Computed values

r2SCAN gives monoclinic gallium sesquioxide (-0.8% uniaxial strain along [100]) a ΔE vs. the undeformed cell of 0.389 meV/atom and a σ (uniaxial, tension positive) of -1.264 GPa.
PBEsol gives W3Pt6Co2Cu [Cmmm] a ΔEf of -0.18 eV atom⁻¹.
MS-PBEl predicts that SrCuBiF [P4/nmm] has an average volume per atom of 22.1 A^3/atom.
TM gives Al4NPAs2 [P-42m] (+2% biaxial strain in the (001) plane, other dimensions held) a ΔE vs. the undeformed cell of 9.621 meV/atom and a ⟨σ∥⟩ (tension positive) of 4.111 GPa.